Computed values

According to r²SCAN, an O atom (bonded to 1 Ga and 3 Zn; 3.75 Å from the defect) at interstitial H (charge -1; as H on metal; nearest metals Ga at 1.6 Å, Ga at 2.0 Å, Zn at 2.6 Å, Zn at 3.1 Å and In at 3.3 Å) in amorphous oxide with a metal composition of In:Ga:Zn = 2:1:3 (remark: such values missed their lab check; a learned potential made the glass; usually not the lowest form at this charge) has a ¹⁷O NMR quadrupolar coupling parameter C_Q of -2.45 MHz and an EFG asymmetry parameter η of 0.76.
According to r²SCAN, Mg in bcc Mo at the Σ = 3 symmetric tilt boundary, GB plane (111), rotation axis [1-10] (most favorable segregation site, 1 solute per 0.69 nm²) has a shortest Mg–Mo interatomic distance involving the solute of 2.84 Å, a Q_Bader(Mg solute) of 1.55 e and a Mg solute Voronoi volume of 18.8 Å³.
At the ωB97X-D3(BJ) level, the transition structure for MoH(OH)Cl3 formation by gas-phase addition of H2 to MoOCl3 (on the doublet surface) shows an interatomic distance of the H–H bond undergoing cleavage of 1.26 Å, a Mayer bond order of the breaking H-H bond of 0.25, a d(Mo–H) of the forming bond of 1.80 Å, a Mayer's bond order for the nascent molybdenum-hydrogen bond of 0.68, a d(H–O) of the forming bond of 1.16 Å and a Mayer's bond order for the nascent hydrogen-oxygen bond of 0.53.
According to PBE0-D3(BJ)/SMD//B3LYP-D4, the breaking of the Si-N bond by NH2O⁻(aq) in SiN_x modeled as the cluster SiF3-N(SiH3)2 (1 M etchant, 3 more waters treated explicitly, associative channel) (remark: this method missed its lab check; rough, as its top isn't a saddle; ωB97M-V's Si-N barriers are far below those from measured etch rates) has a free energy of activation ΔG_act (25 °C, max. rise from reactants or any prior minimum) of 288.1 kJ mol⁻¹ and a log10(k_Eyring/s⁻¹) per bond at 25 °C with 1 mol/L etchant of -37.7.
According to ωB97M-V/C-PCM//B3LYP-D4, the aqueous cleavage of the Si-H bond of SiH-H on an edge of a ten-atom cage cut from silicon and capped with H, as on a (100) face (a cluster model of silicon) by water (pure water, 3 explicit water molecules added, direct reaction, no adduct formed) (remark: this method missed its lab check) has a free energy of activation ΔG_act (25 °C, max. rise from reactants or any prior minimum) of 144.4 kJ mol⁻¹ and a log10 of the Eyring rate constant per bond (s⁻¹) in pure water at 25 °C of -12.5.
According to rev-vdW-DF2//r2SCAN+rVV10, H2 adsorbed on a full inhibitor layer of HCOOH (bound by HCOOH + OH* → CHO2* + H2O; 4.5 per nm²) on amorphous Al2O3 with 7.2×10¹⁴ OH/cm² (1.11 nm² supercell) (remark: r2SCAN+rVV10 missed its lab check on layers' densities and losses; one patch of a glass that a learned potential made; the slab has a lower form) has a molecular ΔE_ads (negative for binding) of -0.09 eV.
At the ωB97X-D3(BJ) level, the gas-phase insertion SiH2Cl2 + SiH2 → SiH2ClSiH2Cl shows a ΔS‡(298 K, 1 bar) relative to separated reactants on the singlet surface of -156.5 J/(mol K) and a ZPVE term in the enthalpy barrier for the singlet channel with respect to infinitely separated reactants of 10.0 kJ mol⁻¹.
According to CCSD(T)//ωB97X-D3(BJ), the OH⁺ + Nb(OH)2 + 2e⁻ fragmentation channel of gas-phase Nb(OH)3 under electron impact (remark: not checked against measurements; a ground state's spin is unsure) has a thermochemical reaction threshold ΔE(0 K) of 17.51 eV.
According to transition-state theory on PBE0-D3(BJ), the gas-phase reaction AlMe2Et → AlHMe2 + C2H4 (remark: not checked against measurements; the saddle lies below the separated products) has a lg(k∞/s⁻¹) at T = 200 °C of -2.3, a lg(k∞/s⁻¹) at T = 300 °C of 0.2 and a lg(k∞/s⁻¹) at T = 400 °C of 2.0.
According to RPBE on PBEsol geometries, sulfur replacing iridium at the 60-degree (1/2)⟨110⟩ dislocation in iridium (Fm-3m) (Burgers vector b = 1/2⟨110⟩, ξ = ⟨110⟩, glide on (111), linear defect density of 1 per 8.1 Å) (remark: the same calculation in r2SCAN missed its lab check in other metals) has a defect–dislocation binding energy, positive for attraction of 1.31 eV.
According to transition-state theory on optB88-vdW//r2SCAN+rVV10, the reaction [CHO2]* + Hf(NMe2)4 → NMe2* + [CHO2]Hf(NMe2)3* (Hf(NMe2)4 = tetrakis(dimethylamido)hafnium) at a full inhibitor layer of HCOOH (bound by HCOOH → CHO2* + ½ H2; 7.4 per nm²), less one molecule per cell, on clean (110) surface of tungsten (10 Pa gas pressure, 1.48 nm² cell) (remark: not checked against measurements; an unconfirmed saddle; with estimated vibrations) has a log10 k_fwd (k_fwd in s⁻¹, adsorbed reactant) at 250 °C of -10.0.
At the DD-PBE0 on HSE06 geometries level, Hf on In's site next to a vacancy of Ga in InGaZnO4 (P2/m) (Ga and Zn ordered in rows, charge -1, spin 1/2, on the In site with 6 O at a mean 2.19 Å, about C1 symmetry, nucleus: O with 2 Ga at 1.90 to 1.91 Å and 1 Zn at 1.99 Å, 2.61 Å from the atom with the most spin) shows an a_iso(¹⁷O) of -5.74 MHz, an electron–nuclear dipolar coupling constant T for ¹⁷O (A∥ = A_iso + 2T) of -5.78 MHz, a nuclear quadrupole coupling constant of ¹⁷O of 5.03 MHz and a ∫(ρ↑ − ρ↓) dV over the atom's Voronoi cell of 0.029 electrons.
At the r2SCAN+rVV10 level, a vacuum-separated ZrO2 (101) slab containing 8 cation planes and constructed from the non-centrosymmetric orthorhombic structure (space group Pca2_1) (polar axis ∥ c, 1 O removed and 1 NH put in instead at each surface of a 37 Å² cell) (remark: not checked against measurements; includes the effect of the field from its faces' net charge; it may have no barrier to the lower form; only metastable) shows a slab excess energy over the bulk crystal and isolated NH3 and H2O at 0 K, divided by the combined area of both faces of 2.591 J/m², an energy measured from bulk monoclinic (P21/c) and reservoirs of free NH3 and H2O at 0 K of 784.5 meV per cation, a total-energy change per substitution of NH for O on the bare film, with uptake of NH3 and release of H2O (negative when energetically favoured) of 1.037 eV and an E − E_min (E_min: lowest energy found for this film) of 53 meV per cation.
According to ωB97M-V without VV10//ωB97X-D3(BJ), gaseous Pd(O2CH)2 (name: bis(formato)palladium) has a permanent dipole moment of 0.00 D.
At the scalar-relativistic Hartree-Fock level, an isolated pair of neutral Ca and La atoms (lowest electronic state found, head-on collision, by centre-of-mass energy) (remark: not checked against measurements) shows a minimum approach distance at an energy of 1 eV of 2.711 Å, a minimum approach distance at an energy of 3 eV of 2.313 Å, a minimum approach distance at an energy of 10 eV of 1.902 Å, a minimum approach distance at an energy of 30 eV of 1.544 Å, a minimum approach distance at an energy of 100 eV of 1.171 Å and a minimum approach distance at an energy of 300 eV of 0.880 Å.
According to PBE0-D3(BJ), gaseous Hf(OMe)3(OiPr) has a dipole moment μ of 0.22 D, a HOMO level of -7.45 eV, a calculated HOMO–LUMO gap of 7.18 eV, a zero-point correction of 581.5 kJ mol⁻¹, a S° at T = 298 K of 598 J/(mol K) and a harmonic frequency of the strongest IR band of 1230 cm^-1.
At the LDA on r2SCAN+rVV10 geometries level, (001)-oriented polar orthorhombic Hf0.5Zr0.5O2 (space group Pca2_1) between short-circuited titanium-terminated TiN(111) electrodes (8 cation planes thick, ordered alloy, rock-salt TiN strained to fit the film, abrupt single-domain model, polarization counted from cubic fluorite, with 1/2 N added for each outermost cation at its top interface) (remark: not checked against measurements; a band edge is near the Fermi level in r2SCAN+rVV10, so carriers may spill into the film) shows a change in mean electron barrier of both interfaces on polarization reversal (P_up − P_down) of -0.20 eV.
At the r²SCAN level, Ge substituting for Ga at the (110) antiphase boundary in gallium phosphide (F-43m) (with an in-plane translation away from the ideal structure, q = +1) (remark: not checked against measurements; the reference site may not be converged) shows a segregation energy at the site closest to the fault plane (negative = bound) of -0.405 eV.
According to r²SCAN, an O atom (bonded to 2 In and 1 Ga; 3.32 Å from the defect) at interstitial H (charge +1; as a hydroxyl; nearest metals In at 2.6 Å, Zn at 2.6 Å, In at 2.7 Å, In at 2.8 Å and Ga at 3.2 Å) in amorphous oxide with a metal composition of In:Ga:Zn = 4:1:1 (remark: not checked against measurements; a learned potential made the glass; without the cell's charged background, about 0.2 eV higher per unit of positive charge; with the core hole its sign may differ) has an O 1s XPS binding energy shift (initial-state approximation) referenced to the mean of all O sites in the defect-free film of 0.01 eV and an initial-state ΔBE(O 1s) vs. the same atom without the defect of 0.06 eV.
At the ωB97M-V without VV10//ωB97X-D3(BJ) level, gaseous PdCl2(PMe3) (name: dichloro(trimethylphosphine)palladium) shows a permanent dipole moment of 6.22 D.
At the HSE06 level, LiRuSn4 (I4/mcm) (r2SCAN lattice parameters and atomic positions) shows a ρλ along the a axis at constant λ of 28.6 ×10⁻¹⁶ Ω m², a ρ₀λ product along c (constant mean free path approximation) of 13.4 ×10⁻¹⁶ Ω m² and a ρλ product (constant mean free path, from the direction-averaged conductivity) of 20.8 ×10⁻¹⁶ Ω m².
According to optB88-vdW//rev-vdW-DF2, the (111) surface of RuAl (Pm-3m) (outer planes as cut: Ru/Al/Ru/Al at depths of 0.0/0.9/1.7/2.6 Å) (remark: not checked against measurements) has a WF of 4.83 eV.
According to RPBE//r2SCAN+rVV10, the reaction Zr* + 4 F* + 4 SiBr4(g) → Zr vacancy + ZrBr4(g) + 4 SiFBr3(g) at a top Zr atom (originally bonded to already come out onto the surface, 6.4 Å from its site, and has 6 F) on m-ZrO2(-111) fluorinated to 18.0 F per nm² (after surface restructuring, in a cell of 1.33 nm²) (remark: r2SCAN+rVV10 missed its lab check on which materials etch; the surface has many rebuilt forms, and lower ones may exist; the surface is metastable, as it has a lower form) has an overall energy of reaction per atom etched of 0.00 eV.
According to HISS + one-dimensional multiphonon theory with HSE06 coupling, Ru on Ge's site in diamond-cubic Ge (Fd-3m) (net spin 0 μB at charge 0 and 1 μB at charge -1) (remark: the carrier changes its orbital on the way; from an extrapolated curve; such values missed their lab check badly, and real capture can be far faster) has an electron capture cross-section σ_n at 300 K via direct multiphonon emission, defect charge q = 0 before capture of 8.6e-15 cm².
At the HSE06 ΔSCF on r2SCAN+rVV10 geometries level, a Hf atom (in Br3Hf; bonded to 3 Br, and to 3 O of the surface) of reacted HfBr4 (split into Br3Hf (on Hf and O) and Br (on Hf)) on (-111)-oriented monoclinic HfO2 after surface hydroxylation (2.3 × 10¹⁴ terminal and 2.3 × 10¹⁴ bridging OH groups/cm²) (θ = 0.76 nm⁻²) (remark: its lab check passed, but had no case like this; other products may be lower; less sure for a transition metal in a compound) shows a Hf 4f7/2 core-level shift with respect to the substrate line of 0.91 eV.
According to r2SCAN+rVV10, monoclinic (P21/c) HfO2 with Si on 6.25% of the cation sites (clamped to the polar phase's (111) plane at +3% biaxial strain, in its own lowest orientation, one quasi-random Hf30Si2O64 cell) has a Bader charge of Si (average) of 3.28 e, a Bader charge of Hf (average) of 2.72 e and a Bader charge of O (average) of -1.38 e.
According to r2SCAN+rVV10, (cyclopentadienyl)tris(dimethylamido)hafnium adsorbed on amorphous SiO2 with 4.1×10¹⁴ OH/cm² (1.45 nm² supercell) (remark: one patch of a glass that a learned potential made; the slab has a lower form) has a nearest-neighbour distance from the molecule's N to surface H of 1.60 Å, a percentage elongation of the most stretched Hf-N bond of the adsorbate of 5 % and a net Bader charge on the adsorbed molecule of 0.15 e.
At the RPBE//r2SCAN+rVV10 level, the etch step (*Si)2(*SiH)SiH + HBr(g) → (*Si)2SiHBr + *SiH2 (HBr breaking the Si-Si dimer bond) on H-terminated Si(100)-(2×1), one H per dimer atom (1.18 nm² surface cell) (remark: not checked against measurements) shows a binding energy of the reactant on the surface before reaction (negative if bound) of 0.08 eV and a reaction energy relative to the separated reactants of -0.43 eV.
According to RPBE ΔSCF on r2SCAN+rVV10 geometries, an Al atom (bonded to 3 Cl, and to 3 Rh of the surface) of intact adsorbed AlCl3 on pristine rhodium (111) substrate (θ = 1.01 nm⁻²) (remark: its lab check passed, but had no case like this; its calibration, in a metal, may not carry over; at best metastable, as a reacted form is lower) has an Al 2p3/2 core-level binding energy relative to E_F (calibrated against one experimental peak) of 73.54 eV.
At the r2SCAN with HSE06 band edges level, interstitial Mo in boron carbide (Cm) (dopant-favourable growth limit, μ_Mo − μ_Mo(elemental) = -1.03 eV) (remark: a lower state may be missing; not checked against measurements) shows a formation energy at the VBM for charge state +1 of 6.53 eV, a formation energy at the VBM for charge state 0 of 8.09 eV, a formation energy at the VBM for charge state -1 of 10.82 eV, a formation energy at the VBM for charge state -2 of 13.96 eV, a formation energy at the VBM for charge state -3 of 17.88 eV and a defect formation energy with E_F halfway between the VBM and CBM of 8.09 eV.
According to ωB97M-V/SMD//B3LYP-D4, the first transition state in the aqueous cleavage of the B-F bond of [B(OH)F2-F]⁻ by acid hydrolysis with H3O⁺ (3 further explicit waters, etchant at 1 mol/L, dissociative path; at this point: B-F breaks and H transfer) has a Wiberg bond index of the B–F bond to the leaving group of 0.18, a q_IAO(central B) of 1.10 e and a leaving F atom charge (IAO) of -0.55 e.
At the scalar-relativistic LDA level, a two-atom system of uncharged Li and Ni in free space (lowest electronic state found, relative to the separated-atom limit) (remark: not checked against measurements) shows an energy relative to the separated atoms at R = 1.3 Å of 1.205 eV, an energy relative to the separated atoms at R = 1.4 Å of 0.296 eV, an energy relative to the separated atoms at R = 1.5 Å of -0.359 eV, an energy relative to the separated atoms at R = 1.6 Å of -1.091 eV and an energy relative to the separated atoms at R = 1.8 Å of -1.966 eV.